HSE06 hybrid DFT predicts that a defect pair of zinc replacing aluminum and yttrium replacing aluminum (ZnAl–YAl) in α-Al2O3 (charge +1, spin 1, about C1 symmetry, nucleus: Zn with 4 O at 1.87 to 2.05 Å, part of the defect, 2.51 Å from the atom with the most spin) (remark: the isotropic part lacks core polarization) has a ⁶⁷Zn Fermi contact parameter a of -11.6 MHz and a ⁶⁷Zn anisotropic hyperfine constant b (A∥ = a + 2b) of -0.80 MHz.